HSE run on Hf2N2S (P-3m1), S on N's site finished: (0/1+) thermodynamic transition level above the valence band edge = 1.75 eV, donor ionization energy (0/1+) = 0.01 eV